Simulation summary

formula, case, functional, remark, "log k (base 10, k in s⁻¹) for the surface reaction from the adsorbed state at 250 °C"
amorphous HfO2 surface bearing 6.7 OH groups per nm², "reaction O-H* + Hf(NEtMe)4 → O-Hf(NEtMe)3* + HNEtMe (Hf(NEtMe)4 = tetrakis(ethylmethylamido)hafnium) at a full inhibitor layer of ethanol (bound by EtOH + OH* → C2H5O* + H2O; 5.9 per nm²), less one molecule per cell,, supercell area 1.19 nm², p_gas = 10 Pa", transition-state theory on optB88-vdW//r2SCAN+rVV10, not checked against measurements; crowded by its periodic images; one patch of a glass that a learned potential made; with estimated vibrations, -13.3